First-principles data

Compound  Symmetry  System  Method  Remark  Result
Ag2Ga2Te3Se  C2  Se vacancy  DD-RSH-CAM  -  transition level above valence band (+2/0) 0.29 eV; transition level below conduction band (+2/0) 1.28 eV; transition level above valence band (0/-1) 0.91 eV; transition level below conduction band (0/-1) 0.66 eV; transition level above valence band (-1/-2) 1.26 eV; transition level below conduction band (-1/-2) 0.31 eV
bixbyite In2O3  Ia-3  Ga on In's site next to a vacancy of In  r2SCAN  Ga_In–v_In(+2) can rearrange into a lower defect; the host may rearrange around Ga_In–v_In(+2); v_In(+2) can rearrange into a lower defect; the host may rearrange around v_In(+2)  binding energy (positive if they attract) (Ga_In(0) + v_In(+2) → Ga_In–v_In(+2)) 0.08 eV
molybdenite (MoS2)  P63/mmc  hydrogen interstitial defect  r2SCAN+rVV10 with HSE06 band edges  -  transition level above valence band (+1/0) 0.98 eV; transition level below conduction band (+1/0) 0.49 eV; transition level above valence band (0/-1) 1.15 eV; transition level below conduction band (0/-1) 0.32 eV
TaV2O6  P42/mnm  -  r2SCAN  -  volume 10.5 Å³ per atom
CsV3O6(SeO3)2  P63  (10-10) surface plane, O termination above half a plane of O, half a plane of O and CsVSe, from the bulk band edges  HSE06  -  ionization potential 8.75 eV
Si2BAs  I-42d  (101) surface plane, As termination above Si, from the bulk band edges  HSE06  -  ionization potential 5.45 eV
argutite (GeO2)  -  nitrogen replacing oxygen next to aluminum replacing germanium  HSE06  Al_Ge–N_O(+3) has rearranged away from the named sites  net spin moment (charge +3) 1 μB
SnV4O12  C2  neutral vanadium-site vacancy, site 4c at 0.21 0.51 0.5, V-rich  r2SCAN  -  unrelaxed formation energy 16.27 eV; change of net moment 1 μB
CaGe4O9  C2  germanium-site vacancy, site 4c at 0.22 0.29 0.32, in the growth that favours it most  r2SCAN with HSE06 band edges  further charges may be stable  formation energy with Fermi level in mid gap 6.03 eV
BaMo0.75Zr0.25O3  P4/mmm  random alloy  r2SCAN+U  -  energy of formation -2.90 eV per atom
orthorhombic YF3  Pnma  -  r2SCAN with HSE06 band edges  only lower bounds  p type limit above valence band 0.48 eV; n type limit below conduction band 1.11 eV
Pt2Sn3  P63/mmc  isolated Co solute atom  r2SCAN  it replaces Pt; with a chemical potential of -1.17 eV for the replaced atom  heat of solution from its element 0.39 eV